When an α-In2Se3-type monolayer of Ga2S3 (in a form with sixfold metals and the middle anion centred (AbCaB), on the polar form's lattice) is calculated with r2SCAN meta-GGA (remark: not checked against measurements), the ΔE relative to the polar phase is 489.74 meV per 5-atom cell.